amorphous In-Ga-Zn oxide (In:Ga:Zn = 3:1:1), mean spectrum of 8 random O atoms, defect-free, quenched sample 1, 1 eV broadening, energy scale calibrated to ZnO's measured peak by r2SCAN with a full core hole (remark: not checked against measurements; a learned potential made the glass) => σ_peak (O K-edge absorption, 1st of 2 peaks) 0.91 Mb, X-ray absorption cross-section σ at the 2nd of 2 O K-edge peaks 0.35 Mb
am-InGaZnO₄, O atom (of a hydroxyl; neighbours Ga at 2.09 Å (which has 5 O), In at 2.11 Å (5 O), Zn at 2.23 Å (5 O); H at 0.991 Å; 0.99 Å from the defect) at interstitial H (charge +1; as a hydroxyl; nearest metals In at 2.5 Å, Ga at 2.6 Å, Ga at 2.7 Å, Zn at 2.7 Å and In at 3.0 Å), spectrum broadened by 1 eV, photon energies calibrated using the experimental ZnO peak by r2SCAN with half a core hole (remark: not checked against measurements; a learned potential made the glass) => σ_peak (O K-edge absorption, 1st of 2 peaks) 1.02 Mb, X-ray absorption cross-section σ at the 2nd of 2 O K-edge peaks 1.22 Mb
a-InGaZnO (In:Ga:Zn = 1:3:6), O atom (neighbours Ga at 1.90 Å (which has 4 O), Zn at 1.99 Å (4 O), Zn at 2.05 Å (5 O), Zn at 2.21 Å (4 O)), pristine, quenched model 3, 1 eV broadening, energies calibrated against the measured ZnO peak by r2SCAN with a full core hole (remark: not checked against measurements; a learned potential made the glass) => σ_peak (O K-edge absorption, 1st of 3 peaks) 1.42 Mb, X-ray absorption cross-section σ at the 2nd of 3 O K-edge peaks 0.64 Mb, O K-edge absorption cross section at the 3rd of 3 peaks 0.52 Mb
a-InGaZnO (In:Ga:Zn = 2:1:1), O atom (neighbours Ga at 1.91 Å (which has 4 O), Ga at 1.94 Å (4 O), Zn at 2.16 Å (4 O), In at 2.31 Å (5 O)), pristine, quenched model 1, 1 eV broadening, energies calibrated against the measured ZnO peak by r2SCAN with half a core hole (remark: not checked against measurements; a learned potential made the glass) => σ_peak (O K-edge absorption, 1st of 2 peaks) 0.98 Mb, X-ray absorption cross-section σ at the 2nd of 2 O K-edge peaks 1.16 Mb
a-InGaZnO (In:Ga:Zn = 10:1:1), O atom (neighbours Zn at 1.97 Å (which has 4 O), In at 2.13 Å (6 O), Ga at 2.15 Å (5 O), In at 2.21 Å (5 O)), pristine, quenched model 2, 1 eV broadening, energies calibrated against the measured ZnO peak by r2SCAN with a full core hole (remark: not checked against measurements; a learned potential made the glass) => σ_peak (O K-edge absorption, 1st of 3 peaks) 1.06 Mb, X-ray absorption cross-section σ at the 2nd of 3 O K-edge peaks 0.84 Mb, O K-edge absorption cross section at the 3rd of 3 peaks 0.61 Mb
a-InGaZnO (In:Ga:Zn = 5:1:3), O atom (neighbours Zn at 1.90 Å (which has 5 O), In at 2.02 Å (5 O), In at 2.14 Å (6 O)), pristine, quenched model 4, 1 eV broadening, energies calibrated against the measured ZnO peak by LAK with a full core hole on r2SCAN geometries (remark: not checked against measurements; a learned potential made the glass) => σ_peak (O K-edge absorption, 1st of 4 peaks) 0.47 Mb, X-ray absorption cross-section σ at the 2nd of 4 O K-edge peaks 0.78 Mb, O K-edge absorption cross section at the 3rd of 4 peaks 0.72 Mb, maximum cross-section of the 4th of 4 peaks in the O K-edge absorption spectrum 0.43 Mb
a-InGaZnO (In:Ga:Zn = 1:2:1), O atom (neighbours Zn at 1.98 Å (which has 5 O), Ga at 2.01 Å (5 O), In at 2.18 Å (5 O), In at 2.25 Å (5 O); 2.79 Å from the defect) at an O vacancy (charge +2; the missing O was bonded to 3 In; nearest metals In at 2.3 Å, In at 2.5 Å, In at 2.7 Å, Ga at 3.3 Å and Ga at 3.9 Å), spectrum broadened by 1 eV, photon energies calibrated using the experimental ZnO peak by LAK with a full core hole on r2SCAN geometries (remark: not checked against measurements; a learned potential made the glass) => σ_peak (O K-edge absorption, 1st of 5 peaks) 0.84 Mb, X-ray absorption cross-section σ at the 2nd of 5 O K-edge peaks 0.86 Mb, O K-edge absorption cross section at the 3rd of 5 peaks 0.53 Mb, maximum cross-section of the 4th of 5 peaks in the O K-edge absorption spectrum 0.54 Mb, maximum cross-section of the 5th of 5 peaks in the O K-edge absorption spectrum 0.45 Mb
amorphous In-Ga oxide (In:Ga = 1:1), O atom (neighbours In at 2.17 Å (which has 5 O), In at 2.17 Å (5 O), In at 2.19 Å (6 O), In at 2.31 Å (6 O)), defect-free, quenched sample 4, 1 eV broadening, energy scale calibrated to ZnO's measured peak by r2SCAN with half a core hole (remark: not checked against measurements; a learned potential made the glass) => σ_peak (O K-edge absorption, 1st of 2 peaks) 1.20 Mb, X-ray absorption cross-section σ at the 2nd of 2 O K-edge peaks 1.10 Mb
amorphous indium-zinc oxide (1:1 In:Zn), O atom (neighbours Zn at 2.00 Å (which has 4 O), Zn at 2.02 Å (4 O), Zn at 2.09 Å (4 O), In at 2.20 Å (6 O); 3.44 Å from the defect) at an O vacancy (charge 0; the missing O was bonded to 1 In and 3 Zn; nearest metals In at 1.7 Å, Zn at 1.7 Å, Zn at 1.7 Å, Zn at 2.6 Å and Zn at 3.3 Å), spectrum broadened by 1 eV, photon energies calibrated using the experimental ZnO peak by LAK with a full core hole on r2SCAN geometries (remark: not checked against measurements; a learned potential made the glass) => σ_peak (O K-edge absorption, 1st of 3 peaks) 0.98 Mb, X-ray absorption cross-section σ at the 2nd of 3 O K-edge peaks 0.78 Mb, O K-edge absorption cross section at the 3rd of 3 peaks 0.70 Mb
amorphous In-Ga oxide (In:Ga = 3:1), O atom (neighbours Ga at 1.84 Å (which has 4 O), Ga at 1.87 Å (5 O), In at 2.22 Å (6 O)), defect-free, quenched sample 4, 1 eV broadening, energy scale calibrated to ZnO's measured peak by r2SCAN with half a core hole (remark: not checked against measurements; a learned potential made the glass) => σ_peak (O K-edge absorption, 1st of 3 peaks) 0.91 Mb, X-ray absorption cross-section σ at the 2nd of 3 O K-edge peaks 1.16 Mb, O K-edge absorption cross section at the 3rd of 3 peaks 0.95 Mb
a-InGaZnO (In:Ga:Zn = 5:1:6), O atom (of a hydroxyl; neighbours Zn at 1.94 Å (which has 4 O), Zn at 2.22 Å (5 O), In at 2.26 Å (6 O); H at 0.991 Å; 0.99 Å from the defect) at interstitial H (charge +1; as a hydroxyl; nearest metals Zn at 2.2 Å, Zn at 2.3 Å, Zn at 2.4 Å, In at 2.8 Å and In at 2.9 Å), spectrum broadened by 1 eV, photon energies calibrated using the experimental ZnO peak by r2SCAN with half a core hole (remark: not checked against measurements; a learned potential made the glass) => σ_peak (O K-edge absorption, 1st of 4 peaks) 0.96 Mb, X-ray absorption cross-section σ at the 2nd of 4 O K-edge peaks 1.25 Mb, O K-edge absorption cross section at the 3rd of 4 peaks 1.31 Mb, maximum cross-section of the 4th of 4 peaks in the O K-edge absorption spectrum 0.62 Mb
a-InGaZnO (In:Ga:Zn = 2:2:1), O atom (neighbours Zn at 1.94 Å (which has 4 O), In at 2.14 Å (6 O), In at 2.22 Å (5 O), Ga at 2.24 Å (5 O)), pristine, quenched model 1, 1 eV broadening, energies calibrated against the measured ZnO peak by r2SCAN with a full core hole (remark: not checked against measurements; a learned potential made the glass) => σ_peak (O K-edge absorption, 1st of 4 peaks) 0.95 Mb, X-ray absorption cross-section σ at the 2nd of 4 O K-edge peaks 0.83 Mb, O K-edge absorption cross section at the 3rd of 4 peaks 0.80 Mb, maximum cross-section of the 4th of 4 peaks in the O K-edge absorption spectrum 0.34 Mb